We ran PBE on orthorhombic CoMnP in Pnma (-2.25% biaxial strain in the (001) plane) and found that its longest distance from P to its first shell of neighbours is 2.489 Å and its strain normal to the (001) plane is 1.663 %.
When TaNb3P4 in C2 (+2% uniaxial strain along [100]) is calculated with PBEsol, the longest distance from P to its first shell of neighbours is 2.562 Å and the mean transverse strain is -0.451 %.
When monoclinic Al3GaB2P6 in Cm (-1.5% biaxial strain in the (100) plane) is calculated with PBE, the longest distance from P to its first shell of neighbours is 2.389 Å and the strain normal to the (100) plane is 0.925 %.
When monoclinic silver phosphate (Ag3PO4) in C2/c (+1% biaxial strain in the (010) plane) is calculated with PBE, the longest distance from P to its first shell of neighbours is 1.569 Å and the strain normal to the (010) plane is -1.318 %.